According to ωB97X-D3(BJ), gaseous SiF(OMe)3⁺ (doublet, cation of: fluorotrimethoxysilane) has a min. Hirshfeld spin population of one OCH3 group of 0.02 and a highest single-ligand methoxide spin population (Hirshfeld analysis) of 0.84.
According to ωB97X-D3(BJ), gaseous ZrCl(OMe)3⁺ (doublet, cation of: chlorotrimethoxozirconium) has a min. Hirshfeld spin population of one OCH3 group of 0.02 and a highest single-ligand methoxide spin population (Hirshfeld analysis) of 0.96.